DFT results

We ran RPBE//rev-vdW-DF2 on RhF6 on MnP-type RhSi(011) (axes b < a < c), Si termination, precovered with 20.2 Rh per nm² (1.58 nm² surface supercell) (remark: the same calculation in rev-vdW-DF2 missed its lab check on clean surfaces; an adsorbed state may be short-lived) and found that its chemisorption or physisorption energy (negative if bound) is -4.40 eV.